When orthorhombic Pr3Sn5 (Cmcm) is calculated with r2SCAN, the imaginary part of the interband dielectric function at 3 eV is 18 and the imaginary part of the interband dielectric function at 5 eV is 8.4.

We ran r2SCAN on orthorhombic Y3Ni3Al (Cmcm) and found that its imaginary part of the interband dielectric function at 3 eV is 11 and its imaginary part of the interband dielectric function at 5 eV is 4.9.

When orthorhombic Y2Cu5Ga3 (Ibam) is calculated with r2SCAN, the imaginary part of the interband dielectric function at 0.5 eV is 136, the imaginary part of the interband dielectric function at 0.75 eV is 57, the imaginary part of the interband dielectric function at 1 eV is 31, the imaginary part of the interband dielectric function at 1.25 eV is 21, the imaginary part of the interband dielectric function at 1.5 eV is 15 and the imaginary part of the interband dielectric function at 2 eV is 6.9.

When rhombohedral Sc4Pd2AgAu (R-3m) is calculated with r2SCAN, the imaginary part of the interband dielectric function at 3 eV is 7.4 and the imaginary part of the interband dielectric function at 5 eV is 10.

When hexagonal Sr2ZnGe3 (P6_3/mmc) is calculated with r2SCAN, the imaginary part of the interband dielectric function at 0.5 eV is 13, the imaginary part of the interband dielectric function at 0.75 eV is 6.8, the imaginary part of the interband dielectric function at 1 eV is 5.7, the imaginary part of the interband dielectric function at 1.25 eV is 6.9, the imaginary part of the interband dielectric function at 1.5 eV is 18 and the imaginary part of the interband dielectric function at 2 eV is 20.

When tetragonal CaZn2Al2 (I4/mmm) is calculated with r2SCAN, the imaginary part of the interband dielectric function at 3 eV is 16 and the imaginary part of the interband dielectric function at 5 eV is 4.4.

We ran r2SCAN on CaRhPtAl5 (Imm2) and found that its imaginary part of the interband dielectric function at 0.5 eV is 82, its imaginary part of the interband dielectric function at 0.75 eV is 44, its imaginary part of the interband dielectric function at 1 eV is 36, its imaginary part of the interband dielectric function at 1.25 eV is 33, its imaginary part of the interband dielectric function at 1.5 eV is 22 and its imaginary part of the interband dielectric function at 2 eV is 15.

We ran r2SCAN on orthorhombic RhPtZnGa (Pmmm) and found that its imaginary part of the interband dielectric function at 3 eV is 12 and its imaginary part of the interband dielectric function at 5 eV is 6.7.

When rhombohedral YZr3Rh4 (R-3m) is calculated with r2SCAN, the imaginary part of the interband dielectric function at 0.5 eV is 80, the imaginary part of the interband dielectric function at 0.75 eV is 60, the imaginary part of the interband dielectric function at 1 eV is 39, the imaginary part of the interband dielectric function at 1.25 eV is 29, the imaginary part of the interband dielectric function at 1.5 eV is 26 and the imaginary part of the interband dielectric function at 2 eV is 19.

When orthorhombic Sr3Pd4Si4 (Immm) is calculated with r2SCAN, the imaginary part of the interband dielectric function at 3 eV is 6.1 and the imaginary part of the interband dielectric function at 5 eV is 5.6.

When trigonal Mg6Ag10In (P-31m) is calculated with r2SCAN, the imaginary part of the interband dielectric function at 0.5 eV is 112, the imaginary part of the interband dielectric function at 0.75 eV is 49, the imaginary part of the interband dielectric function at 1 eV is 24, the imaginary part of the interband dielectric function at 1.25 eV is 16, the imaginary part of the interband dielectric function at 1.5 eV is 11 and the imaginary part of the interband dielectric function at 2 eV is 12.

We ran r2SCAN on monoclinic Pt2GaBi (P2_1/m) and found that its imaginary part of the interband dielectric function at 3 eV is 12 and its imaginary part of the interband dielectric function at 5 eV is 8.8.

When hexagonal Zr5Pt3 (P6_3/mcm) is calculated with r2SCAN, the imaginary part of the interband dielectric function at 3 eV is 12 and the imaginary part of the interband dielectric function at 5 eV is 9.5.

When orthorhombic YNiCu (Pmma) is calculated with r2SCAN, the imaginary part of the interband dielectric function at 3 eV is 12 and the imaginary part of the interband dielectric function at 5 eV is 5.0.

We ran r2SCAN on orthorhombic Nb3NiC (Cmcm) and found that its imaginary part of the interband dielectric function at 0.5 eV is 79, its imaginary part of the interband dielectric function at 0.75 eV is 61, its imaginary part of the interband dielectric function at 1 eV is 37, its imaginary part of the interband dielectric function at 1.25 eV is 34, its imaginary part of the interband dielectric function at 1.5 eV is 32 and its imaginary part of the interband dielectric function at 2 eV is 23.

When orthorhombic CaIrZnIn (Cmc2_1) is calculated with r2SCAN, the imaginary part of the interband dielectric function at 0.5 eV is 65, the imaginary part of the interband dielectric function at 0.75 eV is 49, the imaginary part of the interband dielectric function at 1 eV is 32, the imaginary part of the interband dielectric function at 1.25 eV is 25, the imaginary part of the interband dielectric function at 1.5 eV is 24 and the imaginary part of the interband dielectric function at 2 eV is 16.

We ran r2SCAN on cubic V6FeAl (Pm-3) and found that its imaginary part of the interband dielectric function at 0.5 eV is 110, its imaginary part of the interband dielectric function at 0.75 eV is 91, its imaginary part of the interband dielectric function at 1 eV is 71, its imaginary part of the interband dielectric function at 1.25 eV is 59, its imaginary part of the interband dielectric function at 1.5 eV is 46 and its imaginary part of the interband dielectric function at 2 eV is 30.

We ran r2SCAN on orthorhombic CaPdAl (Pnma) and found that its imaginary part of the interband dielectric function at 0.5 eV is 69, its imaginary part of the interband dielectric function at 0.75 eV is 51, its imaginary part of the interband dielectric function at 1 eV is 32, its imaginary part of the interband dielectric function at 1.25 eV is 26, its imaginary part of the interband dielectric function at 1.5 eV is 21 and its imaginary part of the interband dielectric function at 2 eV is 12.

When rhombohedral Ta2Cr3Co (R-3m) is calculated with r2SCAN, the imaginary part of the interband dielectric function at 3 eV is 21 and the imaginary part of the interband dielectric function at 5 eV is 11.

When tetragonal ordered Zr0.5Ti1.5Mo (P4/mmm) is calculated with r2SCAN, the imaginary part of the interband dielectric function at 3 eV is 17 and the imaginary part of the interband dielectric function at 5 eV is 11.

We ran r2SCAN on trigonal YZnAlGe2 (P3m1) and found that its imaginary part of the interband dielectric function at 0.5 eV is 1.6, its imaginary part of the interband dielectric function at 0.75 eV is 1.7, its imaginary part of the interband dielectric function at 1 eV is 16, its imaginary part of the interband dielectric function at 1.25 eV is 20, its imaginary part of the interband dielectric function at 1.5 eV is 20 and its imaginary part of the interband dielectric function at 2 eV is 16.

We ran r2SCAN on tetragonal MnNi2Cu (I-4m2) and found that its imaginary part of the interband dielectric function at 0.5 eV is 55, its imaginary part of the interband dielectric function at 0.75 eV is 40, its imaginary part of the interband dielectric function at 1 eV is 44, its imaginary part of the interband dielectric function at 1.25 eV is 53, its imaginary part of the interband dielectric function at 1.5 eV is 42 and its imaginary part of the interband dielectric function at 2 eV is 26.

When monoclinic Y5GaS5 (C2/m) is calculated with r2SCAN, the imaginary part of the interband dielectric function at 0.5 eV is 19, the imaginary part of the interband dielectric function at 0.75 eV is 13, the imaginary part of the interband dielectric function at 1 eV is 11, the imaginary part of the interband dielectric function at 1.25 eV is 8.6, the imaginary part of the interband dielectric function at 1.5 eV is 7.2 and the imaginary part of the interband dielectric function at 2 eV is 4.6.

When tetragonal LaIrSbO (P4/nmm) is calculated with r2SCAN, the imaginary part of the interband dielectric function at 3 eV is 8.2 and the imaginary part of the interband dielectric function at 5 eV is 9.9.

When Ba2MgNiIn6 (R-3m) is calculated with r2SCAN, the imaginary part of the interband dielectric function at 3 eV is 11 and the imaginary part of the interband dielectric function at 5 eV is 4.3.

We ran r2SCAN on monoclinic Ba3Ga4Ge4 (C2/m) and found that its imaginary part of the interband dielectric function at 0.5 eV is 37, its imaginary part of the interband dielectric function at 0.75 eV is 27, its imaginary part of the interband dielectric function at 1 eV is 19, its imaginary part of the interband dielectric function at 1.25 eV is 18, its imaginary part of the interband dielectric function at 1.5 eV is 18 and its imaginary part of the interband dielectric function at 2 eV is 18.

When trigonal AgPt2Te3 (P-3m1) is calculated with r2SCAN, the imaginary part of the interband dielectric function at 3 eV is 15 and the imaginary part of the interband dielectric function at 5 eV is 8.6.

We ran r2SCAN on hexagonal Zr3Cu2AuAl3 (P-62m) and found that its imaginary part of the interband dielectric function at 0.5 eV is 49, its imaginary part of the interband dielectric function at 0.75 eV is 35, its imaginary part of the interband dielectric function at 1 eV is 45, its imaginary part of the interband dielectric function at 1.25 eV is 37, its imaginary part of the interband dielectric function at 1.5 eV is 26 and its imaginary part of the interband dielectric function at 2 eV is 23.

When tetragonal HoCoIn5 (P4/mmm) is calculated with r2SCAN, the imaginary part of the interband dielectric function at 0.5 eV is 38, the imaginary part of the interband dielectric function at 0.75 eV is 35, the imaginary part of the interband dielectric function at 1 eV is 29, the imaginary part of the interband dielectric function at 1.25 eV is 26, the imaginary part of the interband dielectric function at 1.5 eV is 26 and the imaginary part of the interband dielectric function at 2 eV is 37.

We ran r2SCAN on Mg2Au3Sn (P4/mmm) and found that its imaginary part of the interband dielectric function at 3 eV is 7.1 and its imaginary part of the interband dielectric function at 5 eV is 3.7.

When orthorhombic Ca3Mg5 (Cmmm) is calculated with r2SCAN, the imaginary part of the interband dielectric function at 3 eV is 4.8 and the imaginary part of the interband dielectric function at 5 eV is 2.1.

When cubic Y2RuZn (Fm-3m) is calculated with r2SCAN, the imaginary part of the interband dielectric function at 3 eV is 9.8 and the imaginary part of the interband dielectric function at 5 eV is 11.